[r²SCAN] a-InGaZnO₄ at a low density of 4.75 g/cm³, O atom (bonded to 3 In; 2.03 Å from the defect) at interstitial H (charge +1; as a hydroxyl; nearest metals Ga at 2.5 Å, In at 2.8 Å, In at 2.9 Å, In at 3.0 Å and In at 3.0 Å) (remark: such values missed their lab check; a learned potential made the glass; includes a lasting rearrangement of the glass): C_Q(¹⁷O) = 3.69 MHz, quadrupolar asymmetry = 0.68
[scalar-relativistic PBE0] neutral N atom interacting with a neutral As atom in vacuum, CM-frame energies, classical scattering off the repulsive wall of the lowest electronic state found (remark: not checked against measurements): momentum transfer cross-section σmt at a collision energy of 100 eV = 2.39 Å², momentum transfer cross-section σmt at a collision energy of 300 eV = 1.36 Å², momentum transfer cross-section σmt at a collision energy of 1000 eV = 0.628 Å², momentum transfer cross-section σmt at a collision energy of 3000 eV = 0.275 Å²
[RPBE] the coincidence interface of Ru(0001) with O-terminated α-quartz SiO2(0001), matched at 13:4 surface cells, rotated by 13.9°, SiO2 strained by -0.9% and -0.9% (remark: not checked against measurements; an idealized interface; the bare oxygen-rich face may have a lower form; its electronic or magnetic state is unsure): energy per unit area to cleave the Ru just behind its interfacial layer = 4.70 J m-2
[rev-vdW-DF2] Rh(CH3C(O)CHC(CH2)O)(C2H4)2 adsorbed on Rh(111) precovered with 15.9 Si per nm², simulation cell of 1.57 nm² in the surface plane: q_ads (Bader) = -3.52 e, adsorption-induced work function change = -1.19 eV, harmonic ν_max of the adsorbate = 3128 cm-1
[RPBE] (32-52) twin boundary in hcp Zr (remark: the same calculation in r2SCAN missed its lab check; a lower structure may exist; may depend on the cell's size): GB energy = 0.578 J m-2
[DFT-LDA] Sc-doped wurtzite AlN with Sc on 12.5% of cation sites, relaxed lattice parameters and positions (zero stress), one Al₄₂Sc₆N₄₈ SQS, no configurational averaging: a-axis lattice constant = 3.143 Å, cell length c = 4.956 Å
[r²SCAN] an O vacancy with added 2 H near the interface of amorphous Al2O3 on amorphous In3GaZn2O8, 0.4 Å into the amorphous Al2O3 from interface 2 (remark: one site in one model; a nearby site is lower; a lower state of another sort isn't counted; includes a wider rearrangement of the stack; a lower structure may be missing; not checked against measurements): binding energy of 2 H relative to free atoms (positive = bound), in charge state +2 before and after = 5.01 eV, total energy gain from adding 2 free H atoms, with the Fermi level at the bottom of the conduction band of amorphous In₃GaZn₂O₈ = 5.01 eV
[CCSD(T)//ωB97X-D3(BJ)] gaseous GaMeF2, name: difluoro(methyl)gallium: IP_vert = 12.37 eV